First-principles data

Task: estimate the rVV10 result for Kr (space group #194).
Answer: volume 42 Å³/atom

Q: What does PET-OMat-S (machine-learned potential) give for Ti2Al3Co3 (space group R-3m)?
A: The volume is 13 Å³/atom.